Simulation summary

Mo monomer at a close-packed step on Au(100) by transition-state theory on PBEsol with r²SCAN+rVV10's prefactor (remark: the same calculation in r2SCAN+rVV10 missed its lab check on barriers; the adatom is metastable, as it's lower once it enters or rearranges the surface) → periphery-diffusion hopping rate per path along the foot of the step at 25 °C 210 s⁻¹, periphery-diffusion hopping rate per path along the foot of the step at 100 °C 24000 s⁻¹, periphery-diffusion hopping rate per path along the foot of the step at 250 °C 5.2e+06 s⁻¹, periphery-diffusion hopping rate per path along the foot of the step at 400 °C 1e+08 s⁻¹